First-principles data

compound; space group; case; functional; computed widest gap in the density of states around EF [eV]; computed energy gap between occupied and unoccupied states [eV]
fergusonite LuTaO4; C2/c; Pb dopant on a Lu site, site fraction 1/4; r²SCAN; 2.852; 0.000
MgB4; Pnma; Sc dopant on a Mg site, site fraction 1/8; HSE; 0.238; 0.000